{"formula": "AlNi", "sg": "Pm-3m, No. 221", "case": "fully relaxed (112)[11-1] shear deformation", "xc": "PBEsol", "remark": "the same calculation in r2SCAN missed its lab check; in r2SCAN an instability sets in before the peak", "ideal shear strength (first peak of the true stress) [GPa]": 16.5}